Compound  Case  Theory  Remark  Result
α-cristobalite SiO2(101) with 4.9 single silanols per nm²  C atom (in a molecule with no bond to the surface; bonded to H and 2 C) of intact adsorbed acetylacetone (enol), coverage 0.61 per nm²  r2SCAN+rVV10  -  bond length C-H 1.08 Å; shortest bond length C-C 1.37 Å; longest bond length C-C 1.42 Å; height above the adsorbate-free surface's top heavy atom 1.8 Å
bare (0001) β-Si3N4  C atom (in C5H7O2; bonded to H and 2 C, and to Si of the surface) of reacted acetylacetone (enol) (split into C5H7O2 (on N and Si) and H (on N)), at a coverage of 0.67/nm²  r2SCAN+rVV10  the surface is metastable, as it has a lower form; other products may be lower  bond length C-H 1.09 Å; shortest bond length C-C 1.57 Å; longest bond length C-C 1.63 Å; bond length C-Si (to the surface) 1.89 Å; height above the adsorbate-free surface's top heavy atom 1.1 Å